* Ca3Al4Si2 (C2/m): r²SCAN elastic tensor component C11 87.5 GPa, elastic tensor component C12 30.1 GPa, elastic tensor component C13 29.4 GPa, elastic tensor component C22 145 GPa, elastic tensor component C23 37.1 GPa, elastic tensor component C33 107 GPa
* C2H8N8O6Sr (C2/c): r2SCAN+rVV10 elastic tensor component C44 9.3 GPa, elastic tensor component C55 8.1 GPa, elastic tensor component C66 13.6 GPa, elastic tensor component C15 -0.2 GPa, elastic tensor component C25 -1.6 GPa, elastic tensor component C35 -12.4 GPa
* AlB2BiO6 (#5): r²SCAN elastic tensor component C11 137 GPa, elastic tensor component C12 34.0 GPa, elastic tensor component C13 54.0 GPa, elastic tensor component C22 23.9 GPa, elastic tensor component C23 -0.7 GPa, elastic tensor component C33 89.8 GPa
* CCl18NaW6 (#1): r2SCAN+U+rVV10 elastic tensor component C24 -0.1 GPa, elastic tensor component C25 -0.1 GPa, elastic tensor component C26 0.1 GPa, elastic tensor component C34 -0.1 GPa, elastic tensor component C35 0.4 GPa, elastic tensor component C36 0.0 GPa